Simulation summary

amorphous Al₂O₃ on an amorphous SiO₂ substrate, O atom (bonded to 2 Si at 1.67 to 1.81 Å and 1 Al at 1.89 Å; 4.6 Å from the defect's centre; 0.5 Å into the amorphous Al2O3 from the interface) at an O vacancy (charge +2; 1.7 Å into the amorphous SiO2 from the interface) in a stack
functional: PBEsol ΔSCF on HSE06 geometries
remark: atoms' shifts narrowly missed their lab check; one small model of the interface; atoms move off their sites; not converged with the cell's size
O 1s CLS vs. mean BE inside defect-free a-Al₂O₃: 3.09 eV
initial-state contribution to the O 1s core-level shift relative to the mean line position inside defect-free amorphous Al₂O₃: 2.92 eV
O 1s CLS, screening part (ref. mean line inside defect-free a-Al₂O₃): 0.17 eV

bixbyite In₂O₃ (space group Ia3̄), Zn replacing In, charge +1, spin 1, on the In site with 6 O at a mean 2.19 Å, about C2 symmetry, nucleus: O with 3 In at 2.16 to 2.27 Å, with the most spin, mean of 2 alike
functional: PBEsol on HSE06 geometries
remark: a lower, rearranged state exists
¹⁷O hyperfine coupling (Axx + Ayy + Azz)/3: -11.1 MHz
anisotropic ¹⁷O hyperfine coupling constant b (A∥ = a + 2b): -39.5 MHz
¹⁷O quadrupolar coupling constant CQ: -6.80 MHz
atomic spin population (Voronoi partitioning): 0.537 electrons

clean (110)-oriented RuAl surface, surface Ru atom (bonded to 6 Al and 4 Ru, and to Mo of the adsorbate; level with the adsorbate-free surface's top heavy atom) beside reacted MoOCl4 (split into Cl3MoO (on Al and Ru) and Cl (on Al and Ru)), adsorbed at an areal density of 1.00/nm²
functional: PBEsol ΔSCF on r²SCAN+rVV10 geometries
remark: its lab check passed, but had no case like this; other products may be lower
Ru 3d5/2 chemical shift referenced to the substrate's own Ru 3d5/2 line: 0.57 eV

the gas-phase reaction Sn(NMe2)4 + H2O → Sn(NMe2)3(OH) + HNMe2
functional: r²SCAN-D4//PBE0-D3(BJ)
remark: not checked against measurements
enthalpy of reaction at 298 K: -29.4 kJ mol⁻¹

an isolated pair of neutral Ti and As atoms, lowest electronic state found, relative to the separate atoms
functional: scalar-relativistic MP2
remark: not checked against measurements
E_int at R = 1.3 Å: 27.77 eV
E_int at R = 1.4 Å: 17.53 eV
E_int at R = 1.5 Å: 10.71 eV
E_int at R = 1.8 Å: 1.293 eV

non-crystalline In-Ga oxide of metal composition In:Ga = 1:1, 12 O atoms (those within 4 Å of the defect) at an O vacancy (charge +2; the missing O was bonded to 3 In and 1 Ga; nearest metals In at 2.2 Å, Ga at 2.3 Å, In at 2.5 Å, In at 2.6 Å and Ga at 3.8 Å)
functional: DFT (r2SCAN)
remark: not checked against measurements; a learned potential made the glass; without the cell's charged background, about 0.2 eV higher per unit of positive charge
average initial-state O 1s BE shift vs. the same atoms in the defect-free cell: 0.33 eV

Si(111), with one H on each top Si atom, etch step (*Si)3SiCl + H2O(g) → (*Si)2SiCl(OH) + *SiH (H2O breaking the Si-Si back bond), 1.15 nm² cell
functional: HSE06-D3(BJ)//r²SCAN+rVV10 with a ωB97M-V cluster correction
remark: not checked against measurements
ΔE_ads prior to reaction (< 0 when bound): -0.15 eV
ΔE (separated reactants → product): 0.03 eV

gas-phase dissociative ionization e⁻ + SiF4(NMe3) → SiF3(NMe3) + F⁺ + 2 e⁻
functional: r²SCAN-D4//ωB97X-D3(BJ)
remark: not checked against measurements
thermodynamic threshold energy at 0 K: 24.12 eV

t-ZrO₂, Mn replacing Zr
functional: hybrid DFT (HSE06)
remark: this charge state isn't settled
d_min(Mn–O), q = -3: 2.11 angstrom
off-center displacement of Mn (charge state -3): 0.02 angstrom

S on O's site near the interface of amorphous Al2O3 on monolayer MoS2, at a depth of 1.0 Å in amorphous Al₂O₃ from interface 1, 3-fold coordinated by Al
functional: HSE06+D3(BJ)
remark: one site in one model; this method missed its lab check
one third of the trace of the 33S hyperfine tensor A, atom with the most spin, charge state +1: 96.0 MHz

gas-phase ion-pair formation e⁻ + TiCp(OH)3 → Ti(OH)3⁺ + Cp⁻ + e⁻
functional: B2GP-PLYP-D3(BJ)//ωB97X-D3(BJ)
remark: not checked against measurements
thermodynamic threshold energy at 0 K: 8.56 eV

α-cristobalite SiO₂(101) with 4.9 Q3 silanols (single Si-OH) per nm², reaction O-H* + SiMe3(NMe2) → O-SiMe2(NMe2)* + CH4 (first ligand exchange), A = 1.63 nm² per surface cell
functional: r²SCAN+rVV10
remark: this method missed its lab check on barriers; a higher saddle may lie on the way
activation energy from the adsorbed state: 2.04 eV
transition-state energy relative to the separated reactants: 1.06 eV
activation energy of the reverse reaction starting from the adsorbed products: 3.03 eV